Within HSE06 on r²SCAN+rVV10 geometries, monoclinic P21/c Hf0.5Zr0.5O2 with 18.8% cation-site Gd doping and 4.69% of O sites vacant for charge compensation (cell and ions relaxed to zero stress, single Hf13Zr13Gd6O61 SQS cell) (remark: not checked against measurements; the polar phase is strongly distorted; a more distorted form of the stress-free polar phase is lower) is found to have an E − E_Pca2_1 of -32.5 meV per formula unit. Within r²SCAN+rVV10, P21/c HfO2 with 6.25% of the cations replaced by Ce (cell and ions relaxed to zero stress, single Hf30Ce2O64 SQS cell) (remark: not checked against measurements) is found to have an E − E_Pca2_1 of -27.7 meV per formula unit. Within r2SCAN meta-GGA, the non-polar Pbcn phase of HfO2 with 6.25% of the cations replaced by Sm and 1.56% of the O sites vacant for charge compensation (cell and ions relaxed to zero stress, single Hf30Sm2O63 SQS cell) (remark: not checked against measurements) is found to have an E − E_Pca2_1 of 49.7 meV per formula unit. La,Ce-codoped m-ZrO2 (P21/c), 6.25% La and 3.12% Ce per cation site, compensating V_O on 1.56% of O sites (cell and ions relaxed to zero stress, single Zr29La2CeO63 SQS cell) was studied in HSE06 on r²SCAN+rVV10 geometries (remark: not checked against measurements), where its E − E_Pca2_1 equals -28.9 meV per formula unit. Within HSE06 on r²SCAN+rVV10 geometries, monoclinic P21/c ZrO2 with 3.12% cation-site Mg doping and 1.56% of O sites vacant for charge compensation (cell and ions relaxed to zero stress, single Zr31MgO63 SQS cell) (remark: not checked against measurements) is found to have an E − E_Pca2_1 of -62.5 meV per formula unit. tetragonal Hf0.5Zr0.5O2 (P42/nmc) whose cation sites are 6.25% Gd and 6.25% Ga and whose O sites are 3.12% vacant for charge compensation (cell and ions relaxed to zero stress, single Hf14Zr14Gd2Ga2O62 SQS cell) was studied in DFT (PBEsol) (remark: the same calculation in r2SCAN+rVV10 missed its lab check), where its E − E_Pca2_1 equals -20.9 meV per formula unit. Within DFT (PBEsol), orthorhombic Pbcn Hf0.25Zr0.75O2 (cell and ions relaxed to zero stress, single Zr24Hf8O64 SQS cell) (remark: not checked against measurements) is found to have an E − E_Pca2_1 of 96.2 meV per formula unit. Within DFT-LDA, monoclinic P21/c ZrO2 with 3.12% cation-site Mn doping and 1.56% of O sites vacant for charge compensation (cell and ions relaxed to zero stress, single Zr31MnO63 SQS cell) (remark: not checked against measurements) is found to have an E − E_Pca2_1 of -34.9 meV per formula unit.